Formula & Space group & Case & Method & Remark & Result \\
\hline
C & Fd-3m & Si on C's site next to interstitial C, in its lowest form at each charge & hybrid DFT (HSE06) & - & transition level ε(1+/0) measured from the VBM 0.92 eV; pressure coefficient of the energy separation from the VBM up to the (+1/0) level 1 meV/GPa; pressure coefficient of EC − ε(+1/0) 5 meV/GPa \\
monoclinic HfO₂ & P2₁/c & substitutional N impurity at the O site paired with a substitutional N impurity at the O site (NO–NO), O sites: CN = 4 to Hf, d_avg = 2.20 Å, and CN = 4 to Hf, d_avg = 2.20 Å, M = 1 μB (q = -1), 0 μB (q = -2), metastable at q = -2 & HISS & one charge is never the lowest (negative U); the pair isn't bound at some charges; this method missed its lab check & transition level ε(1−/2−) measured from the VBM 2.54 eV; transition level ε(1−/2−) measured down from the CBM 4.04 eV \\
freestanding 2H-phase WS₂ monolayer with one W atom replaced by Ta under 4% in-plane biaxial tension & - & - & hybrid DFT (HSE06) & such values missed their lab check & transition level ε(0/1−) measured from the VBM 0.55 eV; transition level ε(0/1−) measured down from the CBM 0.83 eV; Fermi-level position of the 0/-1 charge-state transition, with the vacuum level as zero -5.34 eV \\
luzonite Ga3AlAs4 & P-43m & interstitial Fe, an ordered alloy & hybrid DFT (HSE06) & a lower state may be missing; less sure for a partly filled d or f shell; a charge may not be stable; this method missed its lab check & transition level ε(2+/1+) measured from the VBM 0.24 eV; transition level ε(2+/1+) measured down from the CBM 1.44 eV \\